Q: What does hybrid DFT (HSE06) give for a complex of a substitutional Al impurity at the Ga site and a substitutional Ca impurity at the Ga site in wurtzite gallium nitride (charge +1, spin 1, about C1 symmetry, nucleus: Ga with 4 N at 1.93 to 1.96 Å, 1.96 Å from the atom with the most spin)?
A: The ⁶⁹Ga nuclear quadrupole coupling eQV_zz/h is 22.6 MHz, the EFG asymmetry (Vxx − Vyy)/Vzz is 0.19, the site spin magnetisation (Voronoi-cell integration) is -0.008 electrons, the local s-channel spin population (PAW-sphere projection) is -0.006 electrons, the atomic p spin population ρp (PAW sphere) is -0.011 electrons and the d-orbital spin population in the atom's PAW sphere is 0.008 electrons.